DFT results

## NiAg2 (Immm)
PET-OMat-S (machine-learned potential) results
min. optical phonon freq. at Γ (imag. as negative): 118.7 cm⁻¹

## orthorhombic ordered W0.5Mo0.5 (No. 65), +0.8% equibiaxial strain in (100)
CHGNet 0.3.0 (machine-learned potential) results
cell volume per atom: 16 Å³/atom

## tetragonal Ca2ZrSnO6 (No. 123), keeping the Pb2ZrSnO6 lattice
PBE0@PBE results
calculated direct gap Eg,dir: 4.905 eV

## tetragonal Sr2PbTiO6 (No. 99)
GGA-PBEsol results
electron effective mass m*: 0.32 m_0

## rhombohedral CuNbO3 (No. 161)
GGA-PBE results
remark: doubtful
mean NN distance: 1.934 angstrom

## α′-Ag3In (No. 221)
GGA-PBE results
bulk modulus: 79 GPa

## rhombohedral In2Ga3N3As2 (No. 160)
LDA results
cell volume per atom: 16 Å³/atom

## trigonal ordered In0.5Ga0.5N (No. 156), [0001], [1-100] shear strain component = +3.6%
r²SCAN results
electron effective mass m*: 0.08 m_0